Task: estimate the r2SCAN+rVV10 result for a neutral Sn atom on Si's site in biaxially strained (+3.0%) clean Si(001)-(2×1) (2.51 nm² cell).
Answer: mean Sn-host bond distance (Sn in the 6th atomic layer) 2.56 Å and average Sn–host bond length, ninth atomic layer 2.56 Å